First-principles data

Compound; Space group; Functional; Shear modulus [GPa]; Young's modulus [GPa]; Poisson ratio; Density [g/cm³]; Hydrostatic bulk modulus [GPa]; Universal anisotropy index; expt.
Cu3Se2; P-421m; r²SCAN; 24.8; 67.6; 0.36; 6.68; 82.2; 0.23; density = 6.604 g/cm³ (umangite, tetragonal, 298 K, natural mineral)
Sr2Zn(BO3)2; C2/m; r²SCAN; 48.6; 127; 0.30; 4.73; 102; 1.7; -